Computed values

| Formula | Space group | Functional | Net moment [μB/atom] |
|---|---|---|---|
| BiPd₄Te₃ | P-6m2 | r2SCAN | 0.00 |
| Ni₂CuBe₃ | P6/mmm | r2SCAN | 0.00 |